fluorinated α-Al2O3 (0001) surface with an F coverage of 10.2 nm⁻², top Al atom (originally bonded to 3 F and 3 O) carrying 2 acac (the surface has 2 F fewer), after surface restructuring, in a cell of 1.37 nm²
functional: r2SCAN+rVV10
remark: crowded by its periodic images; the surface has many rebuilt forms, and lower ones may exist
outward displacement of the Al atom: 0.00 Å